Computed values

Task: estimate the DFT-PBEsol result for tetragonal (P42/nmc) Hf0.5Zr0.5O2 co-doped with 3.12 at.% In and 3.12 at.% Ta (cation basis) (unstressed, disorder represented by a single Hf15Zr15InTaO64 quasirandom cell) (remark: not checked against measurements; the cell is held, and may deform if free).
Answer: average ion-clamped dielectric constant ε_∞ 5.39

Task: estimate the DFT-PBEsol result for Be-doped tetragonal (P42/nmc) Hf0.5Zr0.5O2 with Be on 9.38% of cation sites and compensating vacancies on 4.69% of O sites (unstressed, disorder represented by a single Zr15Hf14Be3O61 quasirandom cell) (remark: not checked against measurements; the tetragonal cell is distorted, and is tetragonal only on average).
Answer: average ion-clamped dielectric constant ε_∞ 5.09

Q: What does DFT-r2SCAN give for Lu-doped tetragonal (P42/nmc) HfO2 with Lu on 6.25% of cation sites and compensating vacancies on 1.56% of O sites (unstressed, disorder represented by a single Hf30Lu2O63 quasirandom cell) (remark: not checked against measurements; the tetragonal cell is distorted, and is tetragonal only on average)?
A: The average ion-clamped dielectric constant ε_∞ is 4.66.

Task: estimate the DFT-HSE06 result for 6.25 cat.% Y-doped tetragonal (P42/nmc) HfO2 with charge-compensating vacancies on 1.56% of the oxygen sites and the dopants filling consecutive cation planes perpendicular to the c axis of the polar phase (supercell of Hf30Y2O63, σ_ij = 0 for all components) (remark: not checked against measurements; the tetragonal cell is distorted, and is tetragonal only on average; the cell is held, and may deform if free).
Answer: average ion-clamped dielectric constant ε_∞ 4.40